DFT results

InGaZnO4 (amorphous, quench rate = 3 K/ps), O atom (bonded to 3 Ga; 3.82 Å from the defect) at interstitial H (charge -1; as H on metal; nearest metals Zn at 1.7 Å, In at 1.8 Å, In at 2.8 Å, Ga at 3.3 Å and Zn at 3.5 Å)
functional: r2SCAN meta-GGA
remark: such values missed their lab check; a learned potential made the glass; usually not the lowest form at this charge
quadrupole coupling C_Q of ¹⁷O: 4.23 MHz
field-gradient asymmetry η: 0.58